Calculated properties

crystal & space group & system & theory & strain energy E$_{s}$ [meV/atom] & mean in-plane normal stress in the tension-positive convention [GPa] \\
\hline
In$_{3}$GaN$_{4}$ & No. 6 & +2% biaxial strain parallel to (010) & GGA-PBEsol & 8.753 & 5.047 \\
ZrBr$_{3}$ & No. 193 & (11$\bar{2}$0) in-plane biaxial strain of +2.4%, no out-of-plane cell relaxation & PBE+D3(BJ) & 5.586 & 1.147 \\